First-principles data

scalar-relativistic MP2 gives the K + Ge system (two neutral atoms in free space) (lowest-energy state found, with respect to the isolated atoms) (remark: not checked against measurements) an interaction energy (1.8 Å apart) of 5.444 eV, an interaction energy (2 Å apart) of 2.750 eV, an interaction energy (2.2 Å apart) of 0.776 eV, an interaction energy (2.4 Å apart) of -0.435 eV and an interaction energy (2.6 Å apart) of -1.087 eV. scalar-relativistic CCSD(T) gives an isolated pair of neutral C and Se atoms (lowest electronic state found, relative to the separate atoms) (remark: not checked against measurements) an interaction energy (0.4 Å apart) of 844.3 eV, an interaction energy (0.45 Å apart) of 603.3 eV, an interaction energy (0.5 Å apart) of 440.9 eV, an interaction energy (0.6 Å apart) of 251.1 eV, an interaction energy (0.7 Å apart) of 152.8 eV and an interaction energy (0.8 Å apart) of 94.59 eV. scalar-relativistic ωB97M-V gives the Sc + Au system (two neutral atoms in free space) (lowest-energy state found, with respect to the isolated atoms) (remark: not checked against measurements) an interaction energy (0.7 Å apart) of 708.0 eV, an interaction energy (0.8 Å apart) of 414.4 eV, an interaction energy (0.9 Å apart) of 250.6 eV, an interaction energy (1 Å apart) of 155.8 eV, an interaction energy (1.1 Å apart) of 98.56 eV and an interaction energy (1.2 Å apart) of 62.88 eV. scalar-relativistic CCSD(T) predicts that the Na + Ga system (two neutral atoms in free space) (lowest-energy state found, with respect to the isolated atoms) (remark: not checked against measurements) has an interaction energy (1 Å apart) of 54.81 eV, an interaction energy (1.1 Å apart) of 34.92 eV, an interaction energy (1.2 Å apart) of 23.08 eV, an interaction energy (1.3 Å apart) of 15.79 eV, an interaction energy (1.4 Å apart) of 11.10 eV and an interaction energy (1.5 Å apart) of 7.962 eV. scalar-relativistic CCSD(T) gives an isolated pair of neutral Ca and Tl atoms (lowest electronic state found, relative to the separate atoms) (remark: not checked against measurements; lacks spin-orbit coupling, which matters here) an interaction energy (1.6 Å apart) of 20.74 eV, an interaction energy (1.8 Å apart) of 10.67 eV, an interaction energy (2 Å apart) of 5.497 eV, an interaction energy (2.2 Å apart) of 2.797 eV, an interaction energy (2.4 Å apart) of 1.423 eV and an interaction energy (2.6 Å apart) of 0.540 eV. scalar-relativistic r2SCAN predicts that the Ti + Ga system (two neutral atoms in free space) (lowest-energy state found, with respect to the isolated atoms) (remark: not checked against measurements) has an interaction energy (0.6 Å apart) of 631.2 eV, an interaction energy (0.7 Å apart) of 368.2 eV and an interaction energy (0.8 Å apart) of 229.4 eV. scalar-relativistic Hartree-Fock gives the Cr + I system (two neutral atoms in free space) (lowest-energy state found, with respect to the isolated atoms) (remark: not checked against measurements) an interaction energy (2.2 Å apart) of -0.563 eV. scalar-relativistic CCSD(T) predicts that an isolated pair of neutral Rb and La atoms (lowest electronic state found, relative to the separate atoms) (remark: not checked against measurements) has an interaction energy (1.6 Å apart) of 33.98 eV, an interaction energy (1.8 Å apart) of 18.01 eV, an interaction energy (2 Å apart) of 9.464 eV, an interaction energy (2.2 Å apart) of 4.778 eV, an interaction energy (2.4 Å apart) of 2.332 eV and an interaction energy (2.6 Å apart) of 1.078 eV. scalar-relativistic PBE0 gives the Li + Ne system (two neutral atoms in free space) (lowest-energy state found, with respect to the isolated atoms) (remark: not checked against measurements) an interaction energy (1.2 Å apart) of 3.416 eV, an interaction energy (1.3 Å apart) of 2.082 eV, an interaction energy (1.4 Å apart) of 1.291 eV, an interaction energy (1.5 Å apart) of 0.824 eV, an interaction energy (1.6 Å apart) of 0.547 eV and an interaction energy (1.8 Å apart) of 0.285 eV. scalar-relativistic MP2 predicts that the He + Hf system (two neutral atoms in free space) (lowest-energy state found, with respect to the isolated atoms) (remark: not checked against measurements) has an interaction energy (0.1 Å apart) of 8956.8 eV, an interaction energy (0.125 Å apart) of 6135.0 eV, an interaction energy (0.15 Å apart) of 4399.5 eV, an interaction energy (0.2 Å apart) of 2446.1 eV, an interaction energy (0.25 Å apart) of 1477.3 eV and an interaction energy (0.3 Å apart) of 958.0 eV. scalar-relativistic LDA predicts that an isolated pair of neutral Mg and Os atoms (lowest electronic state found, relative to the separate atoms) (remark: not checked against measurements) has an interaction energy (0.6 Å apart) of 722.7 eV, an interaction energy (0.7 Å apart) of 423.4 eV and an interaction energy (0.8 Å apart) of 261.2 eV. scalar-relativistic PBE0 predicts that the Al + Sc system (two neutral atoms in free space) (lowest-energy state found, with respect to the isolated atoms) (remark: not checked against measurements) has an interaction energy (0.45 Å apart) of 858.2 eV, an interaction energy (0.5 Å apart) of 633.3 eV, an interaction energy (0.6 Å apart) of 372.4 eV, an interaction energy (0.7 Å apart) of 239.6 eV, an interaction energy (0.8 Å apart) of 164.3 eV and an interaction energy (0.9 Å apart) of 112.5 eV. scalar-relativistic LDA gives the K + Ca system (two neutral atoms in free space) (lowest-energy state found, with respect to the isolated atoms) (remark: not checked against measurements) an interaction energy (1.1 Å apart) of 64.94 eV, an interaction energy (1.2 Å apart) of 45.92 eV, an interaction energy (1.3 Å apart) of 32.73 eV, an interaction energy (1.4 Å apart) of 23.46 eV, an interaction energy (1.5 Å apart) of 16.86 eV and an interaction energy (1.6 Å apart) of 12.17 eV. scalar-relativistic PBE0 predicts that the Cd + Ta system (two neutral atoms in free space) (lowest-energy state found, with respect to the isolated atoms) (remark: not checked against measurements) has an interaction energy (0.4 Å apart) of 7835.9 eV, an interaction energy (0.45 Å apart) of 5404.2 eV, an interaction energy (0.5 Å apart) of 3819.3 eV, an interaction energy (0.6 Å apart) of 2061.4 eV, an interaction energy (0.7 Å apart) of 1179.2 eV and an interaction energy (0.8 Å apart) of 689.8 eV. scalar-relativistic ωB97M-V predicts that the Ti + In system (two neutral atoms in free space) (lowest-energy state found, with respect to the isolated atoms) (remark: not checked against measurements) has an interaction energy (2 Å apart) of 2.767 eV, an interaction energy (2.2 Å apart) of 0.772 eV and an interaction energy (2.4 Å apart) of -0.094 eV. scalar-relativistic PBE0 gives the Zr + Bi system (two neutral atoms in free space) (lowest-energy state found, with respect to the isolated atoms) (remark: not checked against measurements; lacks spin-orbit coupling, which matters here) an interaction energy (1.1 Å apart) of 197.2 eV, an interaction energy (1.2 Å apart) of 132.9 eV, an interaction energy (1.3 Å apart) of 90.25 eV, an interaction energy (1.4 Å apart) of 61.30 eV, an interaction energy (1.5 Å apart) of 41.60 eV and an interaction energy (1.6 Å apart) of 28.19 eV. scalar-relativistic PBE0 predicts that the Zn + Br system (two neutral atoms in free space) (lowest-energy state found, with respect to the isolated atoms) (remark: not checked against measurements) has an interaction energy (0.6 Å apart) of 935.0 eV, an interaction energy (0.7 Å apart) of 542.8 eV, an interaction energy (0.8 Å apart) of 305.1 eV, an interaction energy (0.9 Å apart) of 178.8 eV, an interaction energy (1 Å apart) of 109.2 eV and an interaction energy (1.1 Å apart) of 68.62 eV. scalar-relativistic ωB97M-V predicts that the Sc + Pd system (two neutral atoms in free space) (lowest-energy state found, with respect to the isolated atoms) (remark: not checked against measurements) has an interaction energy (2 Å apart) of -1.244 eV. scalar-relativistic PBE0 gives an isolated pair of neutral O and Rh atoms (lowest electronic state found, relative to the separate atoms) (remark: not checked against measurements) an interaction energy (0.45 Å apart) of 977.2 eV, an interaction energy (0.5 Å apart) of 722.3 eV, an interaction energy (0.6 Å apart) of 389.7 eV, an interaction energy (0.7 Å apart) of 210.5 eV, an interaction energy (0.8 Å apart) of 116.4 eV and an interaction energy (0.9 Å apart) of 65.65 eV. scalar-relativistic MP2 predicts that the P + Y system (two neutral atoms in free space) (lowest-energy state found, with respect to the isolated atoms) (remark: not checked against measurements) has an interaction energy (1.2 Å apart) of 49.71 eV, an interaction energy (1.3 Å apart) of 31.89 eV, an interaction energy (1.5 Å apart) of 13.03 eV, an interaction energy (1.6 Å apart) of 7.833 eV, an interaction energy (1.8 Å apart) of 1.603 eV and an interaction energy (2 Å apart) of -1.913 eV. scalar-relativistic ωB97M-V predicts that the Ag + Re system (two neutral atoms in free space) (lowest-energy state found, with respect to the isolated atoms) (remark: not checked against measurements) has an interaction energy (0.9 Å apart) of 417.1 eV and an interaction energy (1 Å apart) of 255.3 eV. scalar-relativistic LDA predicts that the Y + Rh system (two neutral atoms in free space) (lowest-energy state found, with respect to the isolated atoms) (remark: not checked against measurements) has an interaction energy (0.3 Å apart) of 10457.1 eV, an interaction energy (0.35 Å apart) of 7102.3 eV, an interaction energy (0.4 Å apart) of 5038.2 eV, an interaction energy (0.45 Å apart) of 3534.0 eV, an interaction energy (0.5 Å apart) of 2543.2 eV and an interaction energy (0.6 Å apart) of 1429.4 eV. scalar-relativistic r2SCAN gives the He + Re system (two neutral atoms in free space) (lowest-energy state found, with respect to the isolated atoms) (remark: not checked against measurements; lacks spin-orbit coupling, which matters here) an interaction energy (3.25 Å apart) of 0.054 eV. scalar-relativistic ωB97M-V predicts that the H + Lu system (two neutral atoms in free space) (lowest-energy state found, with respect to the isolated atoms) (remark: not checked against measurements) has an interaction energy (0.3 Å apart) of 484.3 eV, an interaction energy (0.35 Å apart) of 330.2 eV, an interaction energy (0.4 Å apart) of 233.6 eV, an interaction energy (0.45 Å apart) of 169.2 eV, an interaction energy (0.5 Å apart) of 124.5 eV and an interaction energy (0.6 Å apart) of 69.83 eV.